First-principles data

crystal  space group  case  functional  remark  quadrupole coupling eQVzz/h of ⁷³Ge [MHz]
α-quartz germania  P3121  point defect Y_{Ge}, charge +2, spin 3/2, about C1 symmetry, nucleus: Ge with 4 O at 1.74 to 1.79 Å, 1.79 Å from the atom with the most spin  r²SCAN on HSE06 geometries  a lower, rearranged state exists; a state with opposed spins is lower; the ground state is unsure; the sign means little, as η is near 1  10.2